DFT results

Formula	Space group	Case	Functional	Frequency at 50% cumulative lattice thermal conductivity for 100 nm grains [cm-1]	Frequency at 90% cumulative lattice thermal conductivity for 100 nm grains [cm-1]
K2Pd3S4	Fddd	at 300 K	r²SCAN	87	163
CaBi2PdO6	R3	temp. 300 K	r²SCAN	50	198
AuAsO3	C2/m	at 600 K	r²SCAN	95	305
18H-carborundum	-	temp. 300 K	r²SCAN	299	460
Co3(C2O4)(SeO3)2	C2/m	temp. 300 K	r2SCAN+U	66	181
BaNd2ZnO5	I4/mcm	at 300 K	r²SCAN	72	244
Ba2PN3	P-1	at 300 K	r²SCAN	58	373
SrCa2As2	P-3m1	temp. 300 K	r2SCAN+rVV10	68	125
CoMnO4	Pmc2_1	temp. 600 K	r2SCAN+U+rVV10	182	337
SrGeF	R-3m	at 600 K	r²SCAN	76	133
Ba4RhSbO8	Cmmm	temp. 300 K	r²SCAN	64	317
GaCrSe3	Pnma	temp. 300 K	r²SCAN	62	108
NiAs-type aluminum monophosphide	P6_3/mmc	temp. 300 K	r²SCAN	175	288
SrV2O6 (strontium metavanadate)	Pnma	temp. 300 K	r²SCAN	86	508
Na2MoO3(SeO3)	P213	at 300 K	r²SCAN	41	114
Ca5MgS6	C2/m	temp. 300 K	r²SCAN	107	231
CsPr2Ag3Te5	Cmcm	temp. 300 K	r2SCAN+rVV10	25	65
MnGa	R-3m	at 600 K	r²SCAN	50	162
CuAsSe	Pbcn	temp. 300 K	r²SCAN	43	105
ZnFeP2O7	P-1	temp. 300 K	r2SCAN+U	84	284
tetragonal BiOCl	P4/nmm	at 300 K	r2SCAN+rVV10	71	353
1T-Li2MnO2	-	temp. 300 K	r2SCAN+U	119	370
Ca2Ag3RuO6	C2/m	at 600 K	r²SCAN	124	253
ZnPtF6	P-31c	temp. 300 K	r²SCAN	63	171
CaCuMnTe3	P2_1/m	temp. 300 K	r2SCAN+rVV10	36	86
Cs2Ni3S4	P63/mmc	at 300 K	r2SCAN+rVV10	49	170
HfVSi2O7	C2	temp. 600 K	r2SCAN+U	75	334
NiSO4 (nickelous sulfate)	Pmn2_1	temp. 600 K	r2SCAN+U	91	200
Ba2Si3O8 (dibarium trisilicate)	P2_1/c	temp. 600 K	r²SCAN	66	630
YMoN3	Pmc2_1	temp. 600 K	r²SCAN	94	433
Ba3PtSe2	Immm	temp. 300 K	r2SCAN+rVV10	49	97
Ca2MnAs2	Ibam	at 600 K	r²SCAN	56	151